{"formula": "tetragonal Li₂ZnO₂", "sg": "#142", "xc": "r²SCAN", "density [g/cm³]": 3.99, "energy above competing phases [meV/atom]": 358, "cohesive energy [eV/atom]": 3.57}
{"formula": "tetragonal Na₂InAlTe₄", "sg": "#82", "xc": "r²SCAN", "density [g/cm³]": 4.02, "cohesive energy [eV/atom]": 2.95}
{"formula": "monoclinic Ac₂NiReO₆", "sg": "#14", "xc": "r²SCAN+U", "density [g/cm³]": 10.17, "energy above competing phases [meV/atom]": 85}
{"formula": "alpha-cristobalite silica", "sg": "#92", "xc": "PBE", "density [g/cm³]": 2.18, "energy above competing phases [meV/atom]": -337, "cohesive energy [eV/atom]": 6.38, "experimental value": "density 2.26 g/cm³ (cristobalite, X-ray density, phase in fly ash sintered at 1200 C, X-ray diffraction), cohesive energy 6.4 eV per atom (α-cristobalite)"}
{"formula": "orthorhombic RbNaFe₂O₄", "sg": "#40", "xc": "PBE", "density [g/cm³]": 3.65, "energy above competing phases [meV/atom]": 52, "cohesive energy [eV/atom]": 4.49}
{"formula": "tetragonal ZrMn₄As₂", "sg": "#136", "xc": "r²SCAN", "density [g/cm³]": 7.28, "energy above competing phases [meV/atom]": 87, "cohesive energy [eV/atom]": 3.93, "states at Fermi level [per eV per atom]": 0.71}
{"formula": "cubic BaIr₄P₁₂", "sg": "#204", "xc": "PBE", "density [g/cm³]": 7.77, "energy above competing phases [meV/atom]": 68, "cohesive energy [eV/atom]": 4.96, "states at Fermi level [per eV per atom]": 0.39}
{"formula": "tetragonal CuAlI₄", "sg": "#82", "xc": "r²SCAN+rVV10", "density [g/cm³]": 4.68, "energy above competing phases [meV/atom]": -24, "cohesive energy [eV/atom]": 2.86}
{"formula": "orthorhombic BaSiO₂(OH)₂", "sg": "#43", "xc": "r²SCAN", "density [g/cm³]": 3.92, "energy above competing phases [meV/atom]": 4, "cohesive energy [eV/atom]": 5.26}
{"formula": "AlSCl", "sg": "R3m", "xc": "r²SCAN+rVV10", "density [g/cm³]": 2.57, "energy above competing phases [meV/atom]": 54, "cohesive energy [eV/atom]": 4.18, "experimental value": "AlSCl (orthorhombic): density 1.87 g/cm³"}
{"formula": "monoclinic VCrB₈", "sg": "#10", "xc": "r²SCAN", "density [g/cm³]": 4.17, "cohesive energy [eV/atom]": 6.06, "states at Fermi level [per eV per atom]": 0.213}
{"formula": "orthorhombic UMoB₄", "sg": "#65", "case": "ISPIN = 1", "xc": "r²SCAN", "density [g/cm³]": 10.05, "cohesive energy [eV/atom]": 6.52, "states at Fermi level [per eV per atom]": 0.738}
{"formula": "tetragonal Ba₂SrFe₂O₆", "sg": "#139", "xc": "r²SCAN", "density [g/cm³]": 5.82, "cohesive energy [eV/atom]": 5.41}
{"formula": "orthorhombic Fr₂PoSe₄", "sg": "#63", "xc": "r²SCAN+rVV10", "density [g/cm³]": 6.19}
{"formula": "KCrP2Se7", "sg": "C2", "xc": "r²SCAN", "density [g/cm³]": 3.76, "cohesive energy [eV/atom]": 3.15}
{"formula": "cubic MgMnNiAl", "sg": "#216", "xc": "r²SCAN", "density [g/cm³]": 4.89, "energy above competing phases [meV/atom]": 145, "cohesive energy [eV/atom]": 3.49, "states at Fermi level [per eV per atom]": 0.16}
{"formula": "trigonal NaCo₂O₄H", "sg": "#164", "case": "ISPIN = 1", "xc": "r²SCAN", "density [g/cm³]": 5.08, "cohesive energy [eV/atom]": 4.44}
{"formula": "trigonal thorium ditelluride", "sg": "#164", "case": "ISPIN = 1", "xc": "r²SCAN+rVV10", "density [g/cm³]": 6.74, "cohesive energy [eV/atom]": 5.13}
{"formula": "EuRe2B6", "sg": "Cmmm", "xc": "PBE", "density [g/cm³]": 10.33, "energy above competing phases [meV/atom]": 96, "cohesive energy [eV/atom]": 6.47, "states at Fermi level [per eV per atom]": 0.24}
{"formula": "trigonal Re₃PtB₅", "sg": "#156", "xc": "PBE", "density [g/cm³]": 14.43, "energy above competing phases [meV/atom]": 174, "cohesive energy [eV/atom]": 6.92, "states at Fermi level [per eV per atom]": 0.49}
{"formula": "trigonal Ag₂SnBr₆", "sg": "#162", "xc": "r²SCAN+rVV10", "density [g/cm³]": 5.15, "energy above competing phases [meV/atom]": -7, "cohesive energy [eV/atom]": 2.69}
{"formula": "tetragonal Ti₃TaS₂", "sg": "#99", "xc": "r²SCAN+rVV10", "density [g/cm³]": 6.61, "energy above competing phases [meV/atom]": 158, "cohesive energy [eV/atom]": 5.91, "states at Fermi level [per eV per atom]": 0.77}
{"formula": "BaCu6P2", "sg": "I4/mmm", "xc": "r²SCAN+rVV10", "density [g/cm³]": 6.83, "energy above competing phases [meV/atom]": 28, "cohesive energy [eV/atom]": 4.15, "states at Fermi level [per eV per atom]": 0.46}
{"formula": "alpha-silver orthovanadate", "xc": "PBE", "density [g/cm³]": 5.92, "energy above competing phases [meV/atom]": -24, "cohesive energy [eV/atom]": 4.30}